First-principles data

Formula	Case	Method	Remark	¹⁷O QCC (C_Q) [MHz]
amorphous InGaZnO4 quenched at 3 K/ps	O atom (bonded to 1 In and 2 Ga at 1.86 to 2.27 Å), defect-free, melt-quenched sample 1	HSE06 on r2SCAN geometries	such values missed their lab check; a learned potential made the glass	6.06